First-principles data

Crystal  Case  Method  Remark  Result
amorphous Ga-Zn mixed oxide with a molar Ga-to-Zn ratio of 5:1  O atom (bonded to 3 Ga; 3.22 Å from the defect) at an O vacancy holding one H (charge -1; as H on metal; the missing O was bonded to 2 Ga and 1 Zn; nearest metals Ga at 1.4 Å, Ga at 1.8 Å, Zn at 2.8 Å, Ga at 3.2 Å and Ga at 3.3 Å)  DFT-r2SCAN  such values missed their lab check; a learned potential made the glass; metals trap two of the electrons  quadrupole coupling C_Q of ¹⁷O -3.41 MHz; field-gradient asymmetry η 0.81
amorphous In-Ga mixed oxide with a molar In-to-Ga ratio of 1:5  O atom (bonded to 1 In and 2 Ga; 2.90 Å from the defect) at an O vacancy holding two H (charge +2; as one H on metal and a hydroxyl; the missing O was bonded to 1 In and 2 Ga; nearest metals Ga at 1.8 Å, Ga at 1.9 Å, In at 2.5 Å, Ga at 3.2 Å and Ga at 3.6 Å)  LAK on r2SCAN geometries  such values missed their lab check; a learned potential made the glass  quadrupole coupling C_Q of ¹⁷O 5.03 MHz
amorphous In-Zn mixed oxide with a molar In-to-Zn ratio of 1:3  O atom (bonded to 4 Zn; 3.68 Å from the defect) at interstitial H (charge +1; as a hydroxyl; nearest metals Zn at 2.4 Å, In at 2.5 Å, Zn at 2.5 Å, In at 2.6 Å and Zn at 3.0 Å)  LAK on r2SCAN geometries  such values missed their lab check; a learned potential made the glass; the sign means little, as η is near 1  quadrupole coupling C_Q of ¹⁷O -1.05 MHz
amorphous In-Ga-Zn oxide (In:Ga:Zn = 3:1:1)  O atom (bonded to 4 In; 2.63 Å from the defect) at an O vacancy with one H 2.2 Å away (charge -1; as H on metal; the missing O was bonded to 4 In; the metals nearest to the vacant site are In at 1.8 Å, In at 2.0 Å, In at 2.4 Å, In at 2.6 Å and In at 3.7 Å)  HSE06 on r2SCAN geometries  such values missed their lab check; a learned potential made the glass; it may ionize in a larger cell; metals trap two of the electrons, and in HSE06 such forms are almost never as stable as charge +1  quadrupole coupling C_Q of ¹⁷O 2.68 MHz
amorphous Ga-Zn mixed oxide with a molar Ga-to-Zn ratio of 1:2  O atom (bonded to 4 Zn; 2.48 Å from the defect) at an O vacancy (charge +2; the missing O was bonded to 4 Zn; nearest metals Zn at 1.9 Å, Zn at 2.1 Å, Zn at 2.4 Å, Zn at 3.0 Å and Zn at 3.3 Å)  LAK on r2SCAN geometries  such values missed their lab check; a learned potential made the glass  quadrupole coupling C_Q of ¹⁷O -1.63 MHz
amorphous oxide with a metal composition of In:Ga:Zn = 1:4:1  O atom (bonded to 1 In, 1 Ga and 1 Zn at 1.83 to 2.15 Å), defect-free, quenched sample 8  HSE06 on r2SCAN geometries  such values missed their lab check; a learned potential made the glass  quadrupole coupling C_Q of ¹⁷O 5.25 MHz
amorphous Ga-Zn mixed oxide with a molar Ga-to-Zn ratio of 2:1  O atom (of a hydroxyl; neighbours Ga at 2.03 Å (which has 5 O), Ga at 2.04 Å (5 O), Zn at 2.11 Å (4 O); H at 0.975 Å; 0.97 Å from the defect) at an O vacancy holding two H (charge +2; as one H on metal and a hydroxyl; the missing O was bonded to 2 Ga and 1 Zn; nearest metals Zn at 1.7 Å, Ga at 1.8 Å, Ga at 3.1 Å, Ga at 3.3 Å and Ga at 3.3 Å)  HSE06 on r2SCAN geometries  such values missed their lab check; a learned potential made the glass; includes a lasting rearrangement of the glass  quadrupole coupling C_Q of ¹⁷O -4.99 MHz; field-gradient asymmetry η 0.54
amorphous In-Ga-Zn oxide (In:Ga:Zn = 2:1:2)  O atom (bonded to 3 In; 3.34 Å from the defect) at an O vacancy (charge +2; the missing O was bonded to 2 In and 1 Ga; nearest metals Ga at 2.0 Å, In at 2.2 Å, In at 2.5 Å, Ga at 3.3 Å and Zn at 3.6 Å)  DFT-r2SCAN  such values missed their lab check; a learned potential made the glass; includes a lasting rearrangement of the glass  quadrupole coupling C_Q of ¹⁷O 5.14 MHz; field-gradient asymmetry η 0.45